Simulation summary

intermetallic Y2Ni2Cu3 in C2/m, neutral copper-on-yttrium antisite defect, simulation box of 28 atoms by DFT (PBEsol) -> density of states within about 0.4 eV of the Fermi energy 0.587 states/eV per atom
cesium technetium chloride (CsTcCl6) in R-3m, neutral technetium self-interstitial, simulation box of 32 atoms by DFT-LDA -> density of states within about 0.4 eV of the Fermi energy 0.984 states/eV per atom
tantalum molybdenum sulfide (TaMoS4) in P-6m2, neutral molybdenum-site vacancy, simulation box of 24 atoms by DFT-LDA -> density of states within about 0.4 eV of the Fermi energy 0.691 states/eV per atom
intermetallic Zr3Au2In in P4/mmm by r²SCAN+SOC -> density of states within about 0.4 eV of the Fermi energy 0.855 states/eV per atom
ZrGaAl2 in I4/mmm, Zn substituting for Ga, 1 in 9 by HSEsol -> density of states within about 0.4 eV of the Fermi energy 0.269 states/eV per atom
intermetallic Mg8PdAu2 in Immm by v2-sregTM -> density of states within about 0.4 eV of the Fermi energy 0.339 states/eV per atom
intermetallic ScRhPtZn in F-43m by DFT-LDA (remark: doubtful) -> density of states within about 0.4 eV of the Fermi energy 0.398 states/eV per atom
VCu3Ru5 in Imm2 by r2SCAN meta-GGA -> density of states within about 0.4 eV of the Fermi energy 0.803 states/eV per atom
La2RuIrP2O2 in P-4m2 by r2SCAN meta-GGA -> density of states within about 0.4 eV of the Fermi energy 0.161 states/eV per atom
hafnium titanium aluminum carbide (HfTi4Al2C3) in R-3m, neutral aluminum-on-carbon antisite defect (next to 6 Ti), simulation box of 40 atoms by DFT (PBEsol) -> density of states within about 0.4 eV of the Fermi energy 0.399 states/eV per atom
YZnIn6 in P4/mmm by OFR2 -> density of states within about 0.4 eV of the Fermi energy 0.492 states/eV per atom
lanthanum copper oxide (La2CuO4) in Cmce by r²SCAN+SOC -> density of states within about 0.4 eV of the Fermi energy 0.139 states/eV per atom
ordered Y2NiSi1.5Ge0.5 in Cm by rVV10 -> density of states within about 0.4 eV of the Fermi energy 0.599 states/eV per atom, spin polarization P close to the Fermi level 9.48 %, largest single-site spin moment (m_max) 0.197 μ_B
Hf6SiBi2 in P31m by DFT (PBEsol) -> density of states within about 0.4 eV of the Fermi energy 0.593 states/eV per atom
vanadium molybdenum oxide (VMoO5) in Cm, substitutional selenium on the oxygen site (next to 1 Mo), sublattice concentration 1/20 by vdW-DF3-opt2 -> density of states within about 0.4 eV of the Fermi energy 0.336 states/eV per atom
Sc5Ir3 in P-1, Hf substituting for Sc (site 2 of 3), 1 in 20 by r2SCAN meta-GGA -> density of states within about 0.4 eV of the Fermi energy 0.694 states/eV per atom
cobalt selenide (Co3Se4) in I41/amd by DFT-LDA -> density of states within about 0.4 eV of the Fermi energy 0.723 states/eV per atom
ordered Sn0.375Si0.125Ge0.5 in Amm2, neutral germanium-on-silicon antisite defect, simulation box of 32 atoms by DFT (PBEsol) -> density of states within about 0.4 eV of the Fermi energy 0.114 states/eV per atom
hafnium niobium tungsten carbide (HfNbWC3) in P3m1, substitutional scandium on the hafnium site, sublattice concentration 1/4 by r²SCAN+D3(BJ)-ATM -> density of states within about 0.4 eV of the Fermi energy 0.259 states/eV per atom
Nb2BGe in P63/mmc, Zn substituting for Ge, 1 in 8 by DFT (PBEsol) -> density of states within about 0.4 eV of the Fermi energy 0.437 states/eV per atom
calcium yttrium palladium germanide (CaYPd5Ge2) in P4/mmm by optB88-vdW -> density of states within about 0.4 eV of the Fermi energy 0.489 states/eV per atom
tantalum selenide (Ta7Se12) in C2/m by r²SCAN+D3(BJ) -> density of states within about 0.4 eV of the Fermi energy 0.458 states/eV per atom
Mg2Zr2Zn in I4/mmm by DFT (PBEsol) -> density of states within about 0.4 eV of the Fermi energy 0.754 states/eV per atom
Pd6Au5Ag in P2/m by r2SCAN meta-GGA -> density of states within about 0.4 eV of the Fermi energy 0.734 states/eV per atom
zirconium molybdenum nitride (Zr3Mo3N4) in R32, substitutional titanium on the zirconium site, sublattice concentration 1/12 by HSE06 hybrid DFT -> density of states within about 0.4 eV of the Fermi energy 0.373 states/eV per atom
Ta2Nb2MoP5 in P-6m2, Hf substituting for Ta, 1 in 6 by r²SCAN+SOC -> density of states within about 0.4 eV of the Fermi energy 0.271 states/eV per atom
titanium aluminum nitride (Ti2AlN) in P63/mmc by DFT (PBEsol) -> density of states within about 0.4 eV of the Fermi energy 0.439 states/eV per atom
ordered Hf0.25Zr0.75Sb0.5As0.5 in P3m1 by r2SCAN meta-GGA -> density of states within about 0.4 eV of the Fermi energy 0.310 states/eV per atom
magnesium cobalt arsenide (MgCoAs) in Pnma by DFT (PBEsol) -> density of states within about 0.4 eV of the Fermi energy 0.601 states/eV per atom
tin germanide (Sn3Ge11) in R3m by r2SCAN meta-GGA -> density of states within about 0.4 eV of the Fermi energy 0.045 states/eV per atom
intermetallic Pt4Pd3Al in C2/m, substitutional zinc on the aluminum site, sublattice concentration 1/4 by r²SCAN+SOC -> density of states within about 0.4 eV of the Fermi energy 0.933 states/eV per atom
intermetallic NbRh2Pt in P4/mmm, neutral rhodium-on-niobium antisite defect, simulation box of 32 atoms by r²SCAN+D3(BJ) -> density of states within about 0.4 eV of the Fermi energy 0.781 states/eV per atom